DFT results

Q: What does rev-vdW-DF2 give for N(CH₃)₂(ads) on Mo(321)?
A: The net Bader charge on the adsorbate is -0.51 e, the work function change on adsorption (one adsorbate per 1.11 nm²) is -0.41 eV and the highest harmonic wavenumber of the adsorbate is 2995 cm-1.